DFT results

monoclinic MoO2F in Cm / r2SCAN+U / electrons per atom (filled shells, Mo 4d) 3.5 / band centre from the Fermi level (filled shells, Mo 4d) -5.42 eV / electrons per atom (filled shells, O 2p) 4.7 / band centre from the Fermi level (filled shells, O 2p) -4.75 eV / electrons per atom (filled shells, F 2p) 5.6 / band centre from the Fermi level (filled shells, F 2p) -5.70 eV